Calculated properties

hexagonal La₂O₃, Cr substitutional on La (Cr_La), charge -1, spin 2, about C1 symmetry, nucleus: La with 7 O at 2.34 to 2.96 Å, 3.98 Å from the atom with the most spin by DD-PBE0 on HSE06 geometries (remark: hardly checked against measurements for such a metal; the isotropic part lacks core polarization) → isotropic hyperfine constant a_iso of ¹³⁹La 2.52 MHz, anisotropic ¹³⁹La hyperfine coupling constant b (A∥ = a + 2b) 0.21 MHz